Q: What does a mean-field microkinetic model on rev-vdW-DF2 (worse than guessing on published processes) give for thermal ALD of Mo on Mo(321) from MoCp(CO)2(NO), then H2 (doses: 10 Pa for 2 s then 100 Pa for 10 s, with 5 s purges) (remark: this model missed its lab check; every site acts as a step edge in the model; the model has no sink for the precursor's carbon, so any that stays limits growth; saturation is unsure, as dense layers rebuild the surface; no growth of Mo, with solid MoC favoured; that may be false, as this functional puts deposition too far uphill)?
A: The net Mo growth per cycle at 200 °C is 0.00 atoms/nm².